Calculated properties

At the HSE06 level, the vacancy–gallium complex (VZn–GaZn) in ZnO (net magnetization 1 μB (q = 0), 0 μB (q = -1)) (remark: such energies were too low in their lab check) shows a vertical transition energy for radiative electron capture, initial charge state 0 of 0.88 eV, a vertical optical ionization energy, electron to the conduction band, initial charge state -1 of 2.29 eV, an E_em for hole capture at q = -1 (vertical, if radiative) of 0.25 eV and a vertical photoionisation energy for hole release from charge state 0 of 1.67 eV.
According to HSE06, lithium replacing molybdenum (LiMo) in 3R-MoS2 has a no-phonon line energy for hole trapping by the defect in charge state -2 of 0.73 eV, a relaxation energy for hole capture in charge state -2 of 0.03 eV, a peak emission energy E_em for hole capture at charge -2 (if radiative) of 0.70 eV and a FWHM at room temperature of the luminescence from hole capture by a centre of charge -2 of 0.09 eV.
According to RPBE-D3(0) on r2SCAN+rVV10 geometries, one F atom on free-standing graphene with a divacancy rebuilt as three pentagons and three heptagons (remark: r2SCAN+rVV10 missed the one such barrier measured; bonds of the sheet break open; partly strain, at r2SCAN+rVV10's lattice constant) has an energy of the membrane-crossing transition state relative to the separated atom and sheet of 2.11 eV, a transition-state energy for crossing the sheet vs. ½ F2 of 3.09 eV and an energy relative to an adatom on the pristine sheet, at the transition state for passing through of 3.65 eV.
According to PW6B95-D3(BJ) on a saddle from the learned potential OrbMol-v2, the reaction RuF5(g) + SiH3N(CH3)2(g) → Ru(N(CH3)2)F4(g) + SiH3F(g) (ligand exchange) (remark: not checked against measurements; DFT didn't confirm this saddle) has a relative electronic energy of the doublet TS (separated reactants = 0) of -95.1 kJ/mol.
According to HISS, a Ge dangling bond (backed by two Ge and one Si) with added Cl near the interface of SiO2 on relaxed Si0.25Ge0.75(001) (in the Si0.25Ge0.75, 0.5 Å away from interface 2) (remark: one site in one model; shallow levels aren't counted; a lower structure may be missing) has a defect charge q stable over the whole Si0.25Ge0.75 bandgap of 0.00 e.
At the RPBE//rev-vdW-DF2 level, the surface reaction Ru(acac)2(CO)2* -> Ru(CH3C(O)CHC(CH2)O)(acac)(CO)2* + H* on the (10-15) surface of Ru precovered with 5.9 NH per nm² (1.69 nm² cell, acac: acetylacetonate) (remark: the search may have missed a lower arrangement of the layer; it binds differently on the clean surface) shows an E_TS(covered) − E_TS(clean), both relative to the gas phase of 0.79 eV.
At the LAK ΔSCF on r2SCAN geometries level, an O atom (of a hydroxyl; neighbours In at 2.10 Å (which has 6 O), In at 2.11 Å (5 O), In at 2.25 Å (6 O); H at 0.991 Å; 0.99 Å from the defect) at interstitial H (charge +1; as a hydroxyl; nearest metals In at 2.3 Å, In at 2.6 Å, In at 2.7 Å, In at 2.9 Å and In at 3.3 Å) in amorphous In-Ga-Zn oxide (In:Ga:Zn = 3:1:1) (remark: a learned potential made the glass; includes a lasting rearrangement of the glass; without the cell's charged background, about 0.2 eV higher per unit of positive charge) shows an O 1s XPS binding energy shift vs. the mean over O atoms in the defect-free film of 1.42 eV.
According to HSE06, interstitial H in the near-interface region of the Al2O3/In0.5Ga0.5As(110) system (6.0 Å into the amorphous Al2O3 from interface 2, the lower (110) face of In0.5Ga0.5As against Al2O3, bonded to 1 O at charge +1, bonded to 2 Al at charge -1) (remark: one site in one model; includes a wider rearrangement of the stack; its depth differs with its charge; this method missed its lab check; includes rebonding) has a ΔQ between the relaxed geometries of charge states +1 and -1 of 11.2 amu^½ Å.
At the BEEF-vdW on rescaled rev-vdW-DF2 geometries level, outward diffusion of O at the Ir(100) surface (1.7 O atoms/nm², from its most stable site up to 2.15 Å deep to that on the surface) (remark: the same calculation in rev-vdW-DF2 missed its lab check; the real surface reconstructs, unlike this one) shows an effective barrier for the overall process, ZPE not included of 0.07 eV.
At the PBEsol level, the band of the Si-O stretch of OH bonded to Si (mixed with the bend of OH bonded to Si; motion of the slab's own bonds; the lower in wavenumber of 2 such; one mode per cell) at the reacting site after the step O-HfCl3* + H2O2 → O-HfCl2(OOH)* + HCl (earlier: HfCl4 binds at O-H and loses Cl as HCl) on α-cristobalite SiO2(101) with 4.9 single silanols per nm² (1.6 nm² cell) (remark: the product may have lower forms) shows an average length of the bonds undergoing the stretching vibration of 1.638 Å.
At the HSE06 level, C on O's site next to F on O's site in α-Al2O3 [R-3c] (charge 0, spin 1/2, about C1 symmetry, nucleus: O with 4 Al at 1.82 to 1.98 Å, 2.78 Å from the atom with the most spin) shows an isotropic part of the ¹⁷O hyperfine tensor of -24.5 MHz, an electron–nuclear dipolar coupling constant T for ¹⁷O (A∥ = A_iso + 2T) of -5.18 MHz, a ¹⁷O C_Q of 2.22 MHz, an EFG asymmetry parameter η of 0.44, a Voronoi atomic spin population ρ of 0.036 electrons and a s-orbital spin population in the atom's PAW sphere of 0.003 electrons.
According to HSE06, a regular Si-Si bond with added O near the interface of Si4O5N2 on Si(001) (0.1 Å into the amorphous Si4O5N2 from interface 2) (remark: one site in one model; a lower state of another sort isn't counted; the defect moves or rebonds away from this site; not checked against measurements) has a ΔE_pass (molecular O2 reference, E_F at Si midgap, negative if exothermic) of -3.36 eV and a passivation reaction energy (negative if exothermic) from H2O, releasing H2, Fermi level at mid-gap of Si of -0.74 eV.
According to LAK on r2SCAN geometries, an O atom (bonded to 2 In and 1 Ga; 3.06 Å from the defect) at an O vacancy with one H 3.2 Å away (charge -1; as H on metal; the missing O was bonded to 1 In and 2 Ga; the metals nearest to the vacant site are In at 1.7 Å, Ga at 1.7 Å, Ga at 2.2 Å, Ga at 2.6 Å and Ga at 3.5 Å) in amorphous ternary oxide containing indium and gallium in a mole ratio of 1 to 1 (remark: such values missed their lab check; a learned potential made the glass; metals trap two of the electrons, and in HSE06 such forms are almost never as stable as charge +1; includes a lasting rearrangement of the glass) has a ¹⁷O C_Q of 5.02 MHz.
According to optB88-vdW//rev-vdW-DF2, the reaction Cu(hfac)(vtms)* → Cu(hfac)* + vtms* on Al-terminated θ-CuAl2(001) precovered with 1.6 hfac per nm² (1.83 nm² cell, hfac: hexafluoroacetylacetonate, vtms: vinyltrimethylsilane, SiC5H12) (remark: the same calculation in rev-vdW-DF2 missed its lab check on clean surfaces' barriers; the surface itself rearranges; the layer rearranges into a higher form than its reference, and a lower one may exist; it binds differently on the clean surface; the clean surface's value is doubtful; further bonds break past the saddle) has an E_TS(covered) − E_TS(clean), both relative to the gas phase of 0.59 eV.
According to finite-field PBEsol, those unreacted O-H bonds that were held in place (1 per cell) around the step O-H* + Hf(NEtMe)4 → O-Hf(NEtMe)3* + HNEtMe on Ge(100)-(2×1), with one OH and one H on each dimer, and every OH on the same side of the row (1.3 nm² cell) (remark: not checked against measurements; each bond is taken as a local mode) has a total integrated IR intensity of their stretching bands before the step (out-of-plane polarization) of 14 km/mol.
According to r2SCAN, a Zn atom (bonded to 4 O at 1.93 to 2.00 Å) in amorphous ternary oxide containing gallium and zinc in a mole ratio of 2 to 1 (sample 3, generated by quenching, no defect introduced) (remark: such values missed their lab check; a learned potential made the glass) has a zinc-67 quadrupolar coupling C_Q of -11.8 MHz and an EFG asymmetry parameter η of 0.15.
According to ωB97M-V/C-PCM//B3LYP-D4, Si–Si bond breaking by F⁻ attack on SiH2(SiH3)-SiH3 in water (cluster model for Si) (associative pathway, 4 additional explicit waters, etchant concentration 1 mol/L) (remark: this method missed its lab check) has a Gibbs free energy of the reactant complex relative to the separated reactants at 25 °C of 35.5 kJ/mol, a Gibbs energy of activation Δ‡G for TS1 measured from the isolated reactants (formation of the Si-F bond, 25 °C) of 60.1 kJ/mol, a G(first intermediate, adduct) − G(separated reactants) at 25 °C of 47.8 kJ/mol, a Gibbs energy of the second transition state relative to the separated reactants (Si-O forms and Si-Si breaks, 25 °C) of 104.0 kJ/mol, a ΔG of the second intermediate vs. separated reactants (bond broken, new group bound to the center, 25 °C) of 78.2 kJ/mol and a Gibbs free energy of TS3 (2 H transfers) relative to the separated reactants at 25 °C of 93.9 kJ/mol.
At the HSE06 level, F on O's site next to Nb on Hf's site in monoclinic HfO2 [P21/c] (charge -1, spin 1/2, on the O site with 3 Hf at a mean 2.08 Å, about C1 symmetry, nucleus: Hf with 7 O at 2.01 to 2.29 Å, 4.01 Å from the atom with the most spin) (remark: this charge is never the stable one) shows a Voronoi atomic spin population ρ of 0.004 electrons and a d contribution to the site's PAW-sphere spin magnetisation of 0.004 electrons.
At the r2SCAN+rVV10 level, one Ar atom on free-standing graphene with one O_4V_2 centre (a divacancy whose 4 rim atoms are O) (at the saddle point for passage through the sheet) shows a pore expansion, average in-plane shift of the nearest O atoms away from the guest of 0.24 Å.
At the HSE06 level, V_Ga close to the coherent Al0.25Ga0.75N/GaN(0001) heterointerface, Al0.25Ga0.75N strained to GaN (1.0 Å deep in GaN from interface 1, the Ga-polar (0001) face of GaN in contact with Al0.25Ga0.75N, 4-fold N coordinated) (remark: one site in one model; the defect moves or rebonds away from this site; this method missed its lab check; includes rebonding) shows a ΔQ between the relaxed geometries of charge states +3 and 0 of 11.7 amu^½ Å.
At the r2SCAN level, O-deficient site (V_O) with 2 H added, close to the monoclinic HfO2(001)/a-SiO2 interface (m-HfO2 side of interface 1, defect-interface separation 2.5 Å) (remark: one site in one model; not checked against measurements) shows a passivation reaction energy (negative if exothermic) exchanging atoms with H2 molecules (Fermi level at mid-gap of monoclinic HfO2) of -1.18 eV.
According to r2SCAN, an O vacancy near the interface of amorphous La2O3 on amorphous HfO2 (2.2 Å into the amorphous HfO2 from interface 2, at a site bonded to 4 Hf) (remark: one site in one model; a metastable level in HSE06; the glass itself may hold the carrier; the defect moves or rebonds away from this site; not converged with the cell's size; a lower structure may be missing; the same calculation in HSE06 missed its lab check) has a (+2/+1) charge transition level above the a-La2O3 VBM of 3.18 eV.
At the r2SCAN on HSE06 geometries level, P on In's site in zinc-blende InP [F-43m] (charge +1, spin 1/2, about C3v symmetry, nucleus: In with 4 P at 2.54 to 2.61 Å, 6.44 Å from the atom with the most spin, mean of 3 alike) (remark: its structure isn't quite that of the measured centre; the isotropic part lacks core polarization; in a test radical the isotropic part was over 25% off the all-electron value) shows a Fermi contact hyperfine parameter a of ¹¹⁵In of 99.8 MHz and a ¹¹⁵In dipolar hyperfine coupling T (A∥ = A_iso + 2T) of 5.09 MHz.
According to HSE06 on r2SCAN geometries, an In atom (bonded to 6 O; 3.77 Å from the defect) at an O vacancy holding one H (charge +1; as H on metal; the missing O was bonded to 1 In, 1 Ga and 1 Zn; nearest metals Ga at 1.8 Å, In at 2.1 Å, Zn at 2.3 Å, Ga at 3.1 Å and In at 3.7 Å) in non-crystalline In–Ga–Zn oxide with [In]:[Ga]:[Zn] = 3:2:1 (remark: such values missed their lab check, which had only other elements; a learned potential made the glass) has a ¹¹⁵In quadrupolar coupling constant C_Q of -105 MHz.